- BC8 silicon, under biaxial strain of -0.8% in the (001) plane: HSE06 E(ε) − E(0) 1.654 meV atom⁻¹, average in-plane stress (tensile positive) -1.815 GPa